Within r²SCAN, Mg5Rh4Cu in P4/mmm is found to have a ρλ along the worst axis of 13.2 ×10⁻¹⁶ Ω m².

Within r²SCAN, Co2Sn3 in C2/c is found to have a DOS at EF with SOC of 0.34 per eV per atom.

Within HSE, RhIrB2O6 in No. 148 is found to have a computed direct gap Eg^dir of 3.04 eV, a computed SOC-corrected band gap of 2.91 eV and a computed minimum direct band gap with spin-orbit coupling of 2.91 eV.

Within r²SCAN, Fe5Si in Cmmm is found to have an ε′(633 nm) of -3.7 and an Im(ε) at 633 nm of 20.